Computed values

β-molybdenum monoboride(130) surface (space group Cmcm) by r²SCAN -> vacuum work function 4.71 eV
Ta2ON2 (space group P31m) by r²SCAN -> E_f -1.76 eV atom⁻¹
NaCa3Mn8Si8 (space group P4/mmm), double counting: fixed, bands: r2scan, kelvin: 600 by r²SCAN+DMFT at 600 K with a fixed double counting -> smaller of the magnetic-ion shares of the valence and conduction band edge states in DMFT, taken as 0 when no gap exists or a wide band sets it 0.00 %
Ti4FeCoPd3Sn4 (space group P4_2mc) by r²SCAN -> K0 130 GPa
PbSnSe3 (space group Pnma) by r²SCAN+rVV10 -> E_f -0.53 eV atom⁻¹
technetium dinitride (space group P2_1/c) by r²SCAN -> shear modulus 224 GPa, elastic modulus (E) 557 GPa
Rh2FeAl (space group P4/mmm) by r²SCAN -> E_f -0.70 eV atom⁻¹
Al4(P2S6)3 (space group C2) by diffusion Monte Carlo on cohesion (with LDA's fixed nodes) -> DMC cohesive energy 3.73 eV atom⁻¹
LuMn4Si2 (space group P42/mnm) by r²SCAN -> density of states at the Fermi energy 0.486 per eV per atom
Mn4AlW2SiO12 (space group P-1) by r²SCAN+U -> site magnetic moment (max.) 4.19 μB, magnetization 0.00 T, FM stabilisation energy against the most favourable competing order -53 meV per magnetic atom
CmCo3B2 (space group P6/mmm) by r²SCAN -> site magnetic moment (max.) 6.65 μB, magnetization 0.00 T, absolute spin polarisation at the Fermi level 0.00 %, FM stabilisation energy against the most favourable competing order -4 meV per magnetic atom
CoNiPd2Cu (space group I4mm) by r²SCAN -> magnetization M 0.63 μB per atom
cesium tetrahydroborate (space group F-43m) by diffusion Monte Carlo on cohesion (with LDA's fixed nodes, against r²SCAN) -> cohesive energy correction ΔE_coh from diffusion quantum Monte Carlo 0.01 eV atom⁻¹
LaCoPt4 (space group P6/mmm) by GGA-PBEsol -> E_f -0.61 eV atom⁻¹
NiIr2Cu (space group P4mm) by r²SCAN -> E_f 0.06 eV atom⁻¹
HfFeAlH (space group C2/m), double counting: fixed, bands: r2scan, kelvin: 600 by r²SCAN+DMFT at 600 K with a fixed double counting, paramagnetic -> energy gap from paramagnetic DMFT 0.0 eV, max. long-lived local moment mz (DMFT, PM phase) 0.98 μB, largest DMFT instantaneous local moment m_inst along the spin quantisation axis 1.93 μB